* underdense amorphous InGaZnO4 of density 4.75 g/cm³, Zn atom (bonded to 4 O at 1.91 to 2.00 Å), melt-quench model no. 1, without defects: r2SCAN with semicore states (remark: such values missed their lab check; a learned potential made the glass) ⁶⁷Zn quadrupolar coupling constant C_Q -14.3 MHz
* dried amorphous SiO2, with strained, exposed Si and 1.4 free OH per nm², O atom (in CHO2; bonded to C; accepting an H bond from O) of reacted HCOOH (split into CHO2 (on Si) and H (on O)), coverage 0.69 per nm²: HSE06 ΔSCF on r2SCAN+rVV10 geometries (remark: not checked against measurements; one small patch, and a learned potential made the glass; the surface is metastable, as it has a lower form; other products may be lower) chemical shift ΔE_b of the oxygen 1s binding energy relative to oxygen bonded to carbon in HCOOH vapour -0.09 eV